Crystal	Case	Theory	Remark	Result
the aqueous conversion of [Ba(H3SiO4)(H2O)7]⁺ (dodecahedral, singlet, ligand bound by 1 OH, protonated at O ×2 and coordinated O) to [Ba(H3SiO4)(H2O)6]⁺ (pentagonal bipyramidal, singlet, ligand bound by 1 O, protonated at O ×3)	balanced by liquid water; ligand, in any protonation state: silicate	r2SCAN-D4/SMD//B3LYP-D4 with no outer waters	not checked against measurements	standard Gibbs energy change at 25 °C 8.5 kJ/mol
the gas-phase dissociative ionization e⁻ + SOF → SO + F⁺ + 2 e⁻	-	r2SCAN-D4//ωB97X-D3(BJ)	not checked against measurements	thermochemical threshold energy at 0 K 21.20 eV